With optB88-vdW, we obtain for SrPb in #63 (remark: doubtful) a mean magnitude of the group velocity on the Fermi surface of 4.932 10⁵ m/s. With DFT (LDA), we obtain for TaWN2 in #123 (on the lattice of TaNbN2) (remark: doubtful) a mean magnitude of the group velocity on the Fermi surface of 6.301 10⁵ m/s. With DFT (LDA), we obtain for IrNiSi in #216 a mean magnitude of the group velocity on the Fermi surface of 3.819 10⁵ m/s. With r²SCAN+rVV10, we obtain for Sn in #225 (remark: doubtful) a mean magnitude of the group velocity on the Fermi surface of 15.73 10⁵ m/s. Calculations on rock-salt ZrN in #225 with SCAN (remark: doubtful) yield a mean magnitude of the group velocity on the Fermi surface of 10.49 10⁵ m/s. With DFT-r2SCAN, we obtain for delta-WN in P-6m2 (+3% biaxial strain in the (0001) plane, other dimensions held) a mean magnitude of the group velocity on the Fermi surface of 6.771 10⁵ m/s. With r²SCAN+rVV10, we obtain for NiAl2 in #164 (remark: doubtful) a mean magnitude of the group velocity on the Fermi surface of 6.103 10⁵ m/s. With DFT (LDA), we obtain for IrAl3 in #166 (-2.4% uniaxial strain along [1-100]) (remark: doubtful) a mean magnitude of the group velocity on the Fermi surface of 6.463 10⁵ m/s.